InAlSb2 [I-42d] (temperature: 300, bands: hse06, carriers: electrons, doping: 19) was studied in strained cells' stresses (r²SCAN+rVV10), where its longitudinal modulus, as AMSET was given it equals 88 GPa.
Pb3SbTe2 [P-3m1, no. 164] was studied in r²SCAN+rVV10, where its net magnetic moment equals 0.00 μB per atom.
Within r²SCAN+rVV10, from the optical spectrum, Cu2GeTe3 [Pm, no. 6] is found to have a plasma energy of the free electrons of 3.47 eV.
The (114) surface of CdSiSb2 [I-42d, no. 122] was studied in r2SCAN, where its surface energy equals 0.57 J/m².
Within r2SCAN, Ca4YScN4 [P3m1, no. 156] is found to have a density of 3.07 g/cm³, an energy above competing phases of 60 meV/atom, a cohesive energy of 4.87 eV/atom and a states at Fermi level of 0.14 per eV per atom.
Sr2AlVO6 [Fm-3m, no. 225] was studied in HSE06, where its computed band gap equals 2.59 eV.
L10 CoPt was studied in r2SCAN, where its density equals 15.79 g/cm³, its energy above competing phases equals 3 meV/atom, its cohesive energy equals 5.34 eV/atom and its states at Fermi level equals 0.70 per eV per atom. In the lab, CoPt (phase not stated) shows a density of 15.7 g/cm³ (X-ray density).
Au6Sn7Si3P12 [R3] was studied in HSE06, where its computed least direct gap equals 0.60 eV.
AgAlGe2As4 [I-4, no. 82] (temperature: 300, grain: 50) was studied in Boltzmann equation in r²SCAN, where its mean lattice thermal conductivity at 300 K by the Boltzmann equation in r2SCAN equals 9.59 W/(m K), its lattice thermal conductivity in its worst direction at 300 K by the Boltzmann equation in r2SCAN equals 8.39 W/(m K), its ratio of the best direction's lattice thermal conductivity to the worst's at 300 K by the Boltzmann equation in r2SCAN equals 1.22, its mean width of the phonons, as a share of their frequency, at 300 K by the Boltzmann equation in r2SCAN equals 0.84 %, its share of the lattice thermal conductivity that is tunnelling between modes at 300 K by the Boltzmann equation in r2SCAN equals 0.69 % and its mean lattice thermal conductivity in r2SCAN at 300 K in grains of 50 nm equals 3 W/(m K).
c-Zr3N4 [I-43d] was studied in HSE06, where its least vertical distance from the electrons' band to the next, near its edge, in HSE06, up to 5 eV equals 0.00 eV and its limited density-of-states mass of the electrons in HSE06 equals 0.64 mₑ.
Within HSE06, CdSbAs [Pna21] is found to have a computed least direct gap of 1.13 eV.
W4O7 [Fd-3m, no. 227] was studied in r²SCAN+U (remark: the magnetic order is undecided), where its net magnetic moment equals 0.00 μB per atom.
CaPt6O8 [Pm-3, no. 200] (gap: HSE06, wavelength: 248, period: 100, width: 30, height: 150) was studied in r²SCAN, with independent particles, where its film's refractive index n at 248 nm equals 1.94 and its film's extinction coefficient k at 248 nm equals 1.46.
Within PBE0, LuBO3 [P6_3/m, no. 176] is found to have a computed least direct gap of 5.45 eV, a density of 5.50 g/cm³ and an energy above competing phases of 144 meV/atom. In the lab, LuBO3 (phase not stated) shows a density of 6.9 g/cm³.
RuOs2GaAlSi3 [P-1] was studied in r2SCAN, where its density equals 9.71 g/cm³, its energy above competing phases equals 19 meV/atom and its cohesive energy equals 5.89 eV/atom.
Within AMSET without the carriers' screening of phonons (r²SCAN's bands fitted to HSE06's, with spin-orbit coupling), Sc3Hf2Pt2Au3Sn5 [Imm2] (temperature: 300, bands: hse06, carriers: holes, doping: 19) is found to have a mobility of holes at 300 K by AMSET of 217 cm²/(V s), a mobility of holes at 300 K by AMSET along the second-best axis of 182 cm²/(V s), a share of polar phonons in the pure crystal's scattering of holes at 300 K of 93 %, a rate at which polar phonons scatter holes in the pure crystal at 300 K of 12.9 per ps, a mobility with 10¹⁹ holes per cm³ at 300 K by AMSET of 117 cm²/(V s) and a conductivity with 10¹⁹ holes per cm³ at 300 K by AMSET of 188 S/cm.
Within r2SCAN, K4Ca3LaMn8Sn4Sb4 [P4mm, no. 99] is found to have a bulk modulus of 33 GPa.
Within r2SCAN, YSc2N3 [P-3m1, no. 164] is found to have a volume of 12.4 Å³ per atom.
Mn7RuO16 [Cmmm, no. 65] was studied in r²SCAN+U, with independent particles, where its film's extinction coefficient k at 365 nm equals 1.80 and its film's refractive index n at 365 nm equals 3.01.
BeMoOF4 [P4/n, no. 85] was studied in r²SCAN+U+rVV10 (remark: the magnetic order is undecided), where its net magnetic moment equals 0.29 μB per atom.
Be2PdSe3 [P42/mmc] was studied in r2SCAN, where its formation energy equals -0.73 eV per atom.
NaFeO2 [Pna2_1, no. 33] was studied in r²SCAN+U, where its shear modulus equals 29 GPa and its Young's modulus equals 77 GPa.
Al16SiAs15 [I-43m] was studied in r2SCAN, where its net magnetic moment equals 0.00 μB per atom.
The (0001) surface of BiInO3 [R3c, no. 161] was studied in r2SCAN (remark: may be polar), where its surface energy equals 1.16 J/m².
Be3GeS5 [C222_1, no. 20] was studied in DD-r²SCANH with spin-orbit coupling, where its excess of the least direct gap over the band gap by DD-r2SCANH equals 0.09 eV.
Within Boltzmann equation in r²SCAN+rVV10, KSnSb [P63mc] is found to have a share of the lattice thermal conductivity that is tunnelling between modes at 300 K by the Boltzmann equation in r2SCAN of 2.86 %, a ratio of the best direction's lattice thermal conductivity to the worst's at 300 K by the Boltzmann equation in r2SCAN of 1.70, a lattice thermal conductivity in its worst direction at 300 K by the Boltzmann equation in r2SCAN of 1.61 W/(m K), a mean width of the phonons, as a share of their frequency, at 300 K by the Boltzmann equation in r2SCAN of 2.19 % and a mean lattice thermal conductivity in r2SCAN with dispersion forces at 300 K of 2.36 W/(m K).
Within r2SCAN, MgBe2Cl6 [Pbcn, no. 60] (temperature: 300) is found to have a lattice thermal conductivity in its best direction at 300 K by the Boltzmann equation in r2SCAN of 1.17 W/(m K), a mean lattice thermal conductivity with one isotope of each element at 300 K by the Boltzmann equation in r2SCAN of 0.92 W/(m K), a share of the heat-carrying phonons' scattering that is by four-phonon collisions at 300 K by the Boltzmann equation in r2SCAN of 19.3 %, a free path beyond which half of the heat is carried at 300 K by the Boltzmann equation in r2SCAN of 2.8 nm, a lattice thermal conductivity along a at 300 K by the Boltzmann equation in r2SCAN of 0.73 W/(m K) and a lattice thermal conductivity along b at 300 K by the Boltzmann equation in r2SCAN of 0.83 W/(m K).
Within r2SCAN, Sc3HfAs4 [Pm-3m] is found to have a volume of 20.2 Å³ per atom.
MgTe [F-43m] (temperature: 300) was studied in Boltzmann equation in PET-MAD, on a structure that the potential relaxed and DFT didn't, where its share of the lattice thermal conductivity that is tunnelling between modes at 300 K by the Boltzmann equation in a learned potential equals 1.05 %, its share of the heat-carrying phonons' scattering that is by four-phonon collisions at 300 K by the Boltzmann equation in a learned potential equals 19.7 %, its free path beyond which half of the heat is carried at 300 K by the Boltzmann equation in a learned potential equals 196.3 nm, its lattice thermal conductivity along a at 300 K by the Boltzmann equation in a learned potential equals 17.08 W/(m K), its lattice thermal conductivity along b at 300 K by the Boltzmann equation in a learned potential equals 17.08 W/(m K) and its lattice thermal conductivity along c at 300 K by the Boltzmann equation in a learned potential equals 17.08 W/(m K).
Within r2SCAN, InTiNb2O6 [P63/mcm] is found to have a density of 6.08 g/cm³, an energy above competing phases of 226 meV/atom, a cohesive energy of 6.15 eV/atom and a states at Fermi level of 0.30 per eV per atom.
The (10-11) surface of Ca3Sc4O8 [R-3m, no. 166] was studied in r2SCAN, where its surface energy equals 1.04 J/m².
Hf2Ti2N3Cl2 [P-3m1, no. 164] was studied in LDA, where its bulk modulus equals 85 GPa.